Simulation summary

Calculations on interstitial N inside the layer in free-standing monolayer 1T-SnSe2 with DFT-HSE06 (remark: the same atoms are lower as another defect; such sites, shapes and spins missed their lab check) yield a total magnetic moment (spin only) in charge state +2 of 1 Bohr magnetons, a nearest-neighbour N–Se distance in charge state +2 of 1.81 Å, a QB(N) at q = +2 of -1.18 e, a total magnetic moment (spin only) in charge state +1 of 0.0 Bohr magnetons, a nearest-neighbour N–Se distance in charge state +1 of 1.86 Å and a QB(N) at q = +1 of -1.22 e.
Calculations on a regular Si-Si bond with added F near the interface of nitrided SiO2 on Si(001) (1.2 Å into the Si from interface 1) with DFT-HSE06 (remark: one site in one model) yield a net spin magnetic moment in charge state -1 of 0.00 Bohr magnetons, a length of the shortest bond formed by the F atom, with Si, charge state -1 of 1.622 Å and an intrinsic atomic orbital (IAO) partial charge of F in charge state -1 of -0.55 e.
Calculations on substrate-free 1L 2H-MoTe2 with one Se adatom with DFT-HSE06 (remark: may be a broken-symmetry spin state; such sites, shapes and spins missed their lab check) yield a total magnetic moment (spin only) in charge state -1 of 1 Bohr magnetons.
With DFT-HSE06, we obtain for an O vacancy with added H near the interface of amorphous HfO2 on amorphous InGaZn4O7 (0.2 Å into the amorphous HfO2 from interface 1) (remark: one site in one model; the passivant doesn't stay bonded at the defect) a net spin magnetic moment in charge state +3 of 0.00 Bohr magnetons, a length of the shortest bond formed by the H atom, with O, charge state +3 of 0.993 Å and an intrinsic atomic orbital (IAO) partial charge of H in charge state +3 of 0.35 e.